{"formula": "Cd2SeS(100) surface", "sg": "Pmn21", "case": "film thickness 6.4 Å", "xc": "AM05", "specific surface energy [J m⁻²]": 0.4}
{"formula": "SnGe2SiO8", "sg": "Imm2", "xc": "PW91", "calculated energy band gap [eV]": 1.6}
{"formula": "CSi2(110) surface", "sg": "Imma", "case": "film thickness 6.4 Å", "xc": "GGA-PBEsol", "specific surface energy [J m⁻²]": 1.5}
{"formula": "FeCoPtNi", "sg": "P4mm", "case": "(110) surface, 7.3 Å film", "xc": "GGA-PBE", "remark": "doubtful: it includes the strain energy of another functional's geometry", "specific surface energy [J m⁻²]": 2.3}